Computed values

Formula; System; Method; Remark; ΔE_seg (reference: solute at its most stable site in bulk Ir, negative = favourable) [eV]
oxygen interstitial at the Σ75 asymmetric grain boundary (3 4̄ 0)/(2 1̄1 10) in face-centered cubic iridium, misorientation angle 52.2°; rank 120 among 132 sites, lowest MLIP energy first, solute density 0.9 nm⁻²; DFT-r2SCAN; not checked against measurements; 0.31